Computed values

| Compound | Space group | System | Functional | Remark | Result |
|---|---|---|---|---|---|
| BrCl2IMn2 | R3m | +1% axial strain along [0001] at fixed cross-section | HSE06 | - | maximum spin magnetic moment on a single atom 4.583 μB |
| CIN | R3m | at 4 GPa | r2SCAN+D3(BJ) | doubtful | me* 0.79 m0 |
| Se2Te4VW2 | P3m1 | - | PBEsol+SOC | - | maximum spin magnetic moment on a single atom 0.901 μB; highest atom-resolved orbital moment mL in absolute value 0.009 μB |
| vanadium oxydibromide | Immm | magnetic moments reversed on every other (001) plane | LDA | doubtful: it includes the strain energy of another functional's geometry | energy relative to the solution obtained from ferromagnetic initial spins 4.22 meV per V atom |
| Ge6SnSe8 | R-3 | - | BEEF-vdW | - | me* 0.77 m0 |
| RhCo3C | Pm-3m | on the lattice of RhCo3N | LDA | - | net magnetic moment μ 0.87 μB per atom |
| VPSe | Immm | +2.25% biaxial strain in the (001) plane | PBEsol+DMFT | - | largest persistent d-electron local moment in the paramagnet 0.500 μB; max. d-shell μ_inst 1.882 μB; effective mass enhancement 1.454 |
| CaGa2MgNi | P4/mmm | - | r²SCAN | - | a-axis length 4.587 Å; cell length c 4.702 Å; volumetric mass density 4.407 g/cm3; average nearest-neighbor distance ⟨dNN⟩ 2.495 Å; shortest Ca–neighbor distance in the first coordination shell 3.243 Å; longest Ca bond length in the first coordination shell 3.284 Å |
| CoMn7 | I4/mmm | - | r²SCAN | doubtful: it includes the strain energy of another functional's geometry | enthalpy of formation 0.19 eV/atom |
| AgYS2O8 | C2/m | - | MACE-MPA-0 (machine-learned potential) | doubtful: it relaxed to a cell whose proportions differ from the given one's by over 8% | atomic volume 17.1 Å^3/atom |
| Ag7In3 | C2/m | - | HSE06 | doubtful | mean density of states in a window of roughly ±0.2 eV centred on EF 0.231 states/eV per atom |
| Al2Ga2N3P | Cm | ε_[001] = +2%, uniaxial | r²SCAN | - | longest N bond length in the first coordination shell 2.177 Å; mean transverse strain ε_trans -0.424 % |
| In6S3Se2Te | P3m1 | ε_[11-20] = -1%, uniaxial | PET-OMat-S+D3(BJ) (machine-learned potential) | - | atomic volume 28.5 Å^3/atom |
| CoRhNiAg | Cmm2 | on the lattice of RuRhNiAg | PBEsol | - | net magnetic moment μ 0.78 μB per atom |
| Co3Ni | P4/mmm | - | MEAM (force field) | - | atomic volume 11.0 Å^3/atom |
| Mg2O4Pb | C2/m | - | MACE-MPA-0+D3(BJ) (machine-learned potential) | - | atomic volume 12.2 Å^3/atom |